{"formula": "cubic Ir", "sg": "Fm-3m, no. 225", "case": "Ir-site Co impurity at the edge dislocation (b = 1/2⟨110⟩), slip vector 1/2⟨110⟩ on (111), line sense along ⟨112⟩, one defect per 9.4 Å of dislocation length", "xc": "r2SCAN on PBEsol geometries", "remark": "this method missed its lab check in other metals", "dislocation binding energy Eb (Eb > 0 means attraction) [eV]": 0.41}
{"formula": "adsorbate-free W(110) against non-crystalline Si3N4 with 4.3 NH2 and 4.3 NH per square nanometre", "case": "initial uptake of Mo(CO)6 after the inhibitor butanal (100 Pa; a full layer wherever it stays), under 10 Pa of precursor", "xc": "transition-state theory on r2SCAN+rVV10 (no better than guessing on published processes)", "remark": "this method missed its lab check on sticking probabilities; first steps on ideal surfaces, not a film's selectivity; one patch of a glass that a learned potential made; the slab has a lower form; this approach missed its lab check on selectivity; uptake on W(110) is rough", "log10[uptake rate on W(110) / uptake rate on Si3N4] at 150 °C": -3.2, "log10[uptake rate on W(110) / uptake rate on Si3N4] at 250 °C": -3.1}
{"formula": "Si(111), with one H on each top Si atom, then modified (added HF: 5.2 per nm²)", "case": "recoil ejection of SiF3 from the surface, kick along the outward normal to the group SiF3 as a whole, which has 1 Si-Si bond to the surface and whose Si lies 1.13 Å below the highest atom, 1.15 nm² cell at 0 K, one trajectory after a recoil of 6.271 eV", "xc": "r2SCAN molecular dynamics", "E_kin,⊥(SiF3) at t = 146.8 fs [eV]": 0.70, "E_kin,⊥(SiF3) at t = 191.8 fs [eV]": 0.32}
{"formula": "gas-phase reaction InHMe2 → InMe2 + H", "xc": "a collision-limit estimate on PBE0-D3(BJ)", "remark": "not checked against measurements", "upper limit of log10 k∞ (k∞ in s⁻¹) at 200 °C": -14.7, "upper limit of log10 k∞ (k∞ in s⁻¹) at 300 °C": -9.2, "upper limit of log10 k∞ (k∞ in s⁻¹) at 400 °C": -5.4}
{"formula": "S substitutional at the Sn site of freestanding single-layer 1T-SnS2", "xc": "rev-vdW-DF2", "remark": "such values missed their lab check", "(0/-1) CTL above the VBM [eV]": 1.89, "(0/-1) CTL below the CBM [eV]": -0.41, "charge-state transition energy E(0/-1) on the absolute vacuum scale [eV]": -5.05, "(-1/-2) CTL above the VBM [eV]": 2.28, "(-1/-2) CTL below the CBM [eV]": -0.79, "charge-state transition energy E(-1/-2) on the absolute vacuum scale [eV]": -4.67}
{"formula": "adsorbate-free Mo(110) surface", "case": "ordered monolayer of the phosphonic acid C2H7O3P (R-PO(OH)2 → RPO3H* + ½ H2, R = ethyl), 3.58 molecules per square nanometre, with 1 in the computational cell", "xc": "rev-vdW-DF2", "remark": "this kind of calculation missed its lab check; such changes were mostly too negative", "coating-induced work function change [eV]": -2.13}
{"formula": "freestanding (100)-oriented monoclinic Hf0.5Zr0.5O2 (P21/c) thin film with a thickness of 6 cation layers", "case": "alternating Hf/Zr planes, under -1.5% in-plane biaxial strain, no adsorbates", "xc": "HSE06 on r2SCAN+rVV10 geometries", "remark": "this method missed its lab check; the k-mesh can miss a band edge", "bulk-referenced ionization potential (average of the two surfaces) [eV]": 8.52}
{"formula": "gaseous WO(OH)2", "case": "name: dihydroxooxotungsten", "xc": "PBE0-D3(BJ)//ωB97X-D3(BJ)", "remark": "not checked against measurements", "ionization energy without geometry relaxation [eV]": 7.94, "AIE [eV]": 7.76, "vertical electron affinity EA_v [eV]": 0.23, "adiabatic electron affinity (AEA) [eV]": 0.89, "vertical detachment energy (VDE) of the anion [eV]": 1.48}
{"formula": "gas-phase dissociative electron attachment e⁻ + SbH2Ph → SbH2 + Ph⁻", "xc": "ωB97M-V//ωB97X-D3(BJ)", "remark": "not checked against measurements", "thermodynamic threshold (T = 0 K) [eV]": 1.68}
{"formula": "single NO molecule on freestanding ML h-BN with one O-substituted nanopore (central N + 3 nearest neighbors removed, 6 edge atoms replaced)", "case": "at the transition state for permeation", "xc": "r2SCAN+rVV10", "N-O bond length in the molecule [Å]": 1.153, "aperture widening (avg. in-plane shift of nearest atoms away from guest) [Å]": 0.03, "largest sheet-atom displacement [Å]": 0.25, "energy cost of deforming the sheet [eV]": 0.06, "net spin magnetisation [Bohr magnetons]": 1}
{"formula": "gaseous CuCl(SMe2)", "case": "name: chloro(dimethyl sulfide)copper", "xc": "ωB97M-V//ωB97X-D3(BJ)", "Cl 3p character of the orbital vacated on vertical ionization [%]": 46, "Cu 3d character of the orbital vacated on vertical ionization [%]": 45, "S 3p character of the orbital vacated on vertical ionization [%]": 4, "hole-orbital RMS radius (vertical ionisation) [Å]": 1.6}
{"formula": "reaction Mo((CH3)3CN)2(N(CH3)2)(NH)* + H* → Mo((CH3)3CN)2(NH)* + HN(CH3)2* on Mo/N-terminated β-Mo2N(001)", "xc": "harmonic transition-state theory on rev-vdW-DF2", "remark": "this method missed its lab check on barriers; the program warned about an electronic state; the saddle is only one stage's, and another may be higher; DFT didn't follow the whole path", "log10 of the forward rate constant in s⁻¹ at 200 °C, per site at unit coverages": -5.2, "log10 of the forward rate constant in s⁻¹ at 300 °C, per site at unit coverages": -2.1, "log10 of the forward rate constant in s⁻¹ at 400 °C, per site at unit coverages": 0.1, "log10(k_rev/s⁻¹) at 300 °C, per site at unit coverages": 2.0}
{"formula": "TaN(001)/m-HfO2(001)/TaN(001) stack", "case": "O atom (bonded to 2 Hf at 1.91 to 1.94 Å with an angle of 134°; 3.2 Å into the monoclinic HfO2(001) from the electrode's outer plane) in a stack", "xc": "r2SCAN ΔSCF", "remark": "atoms' shifts narrowly missed their lab check; one small model of the interface; the stack has a lower, rebuilt form; the oxide's binding energies are probably too high", "O 1s core-electron binding energy (CEBE) from the Fermi level, with one-line calibration to experiment [eV]": 530.93}
{"formula": "wurtzite-type GaN with antimony substituted on 4.17% of the cation sites", "case": "stress-free, Ga46Sb2N48 SQS supercell, one configuration", "xc": "DFT-r2SCAN", "remark": "not checked against measurements", "longitudinal acoustic velocity along c (open circuit) [km/s]": 7.70}
{"formula": "monoclinic Nb2Se", "sg": "C2/m, no. 12", "case": "r2SCAN-relaxed structure, b < c < a", "xc": "HSE06 + Boltzmann transport with a constant relaxation time", "remark": "the same calculation in r2SCAN missed its lab check on Hall coefficients for a constant mean free path", "orientationally averaged weak-field ordinary Hall coefficient at 295 K [×10⁻¹⁰ m³/C]": -7.79}
{"formula": "bare NiSi(010), in the setting Pnma, whose b is the shortest axis", "case": "Cl atom (in ClH2Si; bonded to Si, and to Ni of the surface) of reacted SiH2Cl2 (split into ClH2Si (on Ni and Si) and Cl (on Si)), coverage 0.89 per nm²", "xc": "r2SCAN ΔSCF on r2SCAN+rVV10 geometries", "remark": "not checked against measurements; the thin slab distorts; the surface is metastable, as it has a lower form; other products may be lower", "Cl 2p3/2 XPS chemical shift referenced to Cl bonded to Si in the free SiH2Cl2 molecule after addition of the adsorbate-free surface's work function [eV]": -2.28, "Cl 2p3/2 XPS shift due to initial-state effects, relative to Si-bound Cl in SiH2Cl2 vapor, after adding the work function of the surface without adsorbate [eV]": 0.33, "final-state relaxation contribution to the Cl 2p3/2 chemical shift from chlorine bonded to silicon in the free SiH2Cl2 molecule, vacuum-referenced by adding the adsorbate-free surface's work function [eV]": -2.61}